| crystal | space group | functional | energy of mixing ΔE_mix (reference states: BeCd4S5 and BeHg4S5, both in space group I-4) [meV per atom] |
|---|---|---|---|
| BeCd3HgS5 | No. 1 | HSE06 | -0.212 |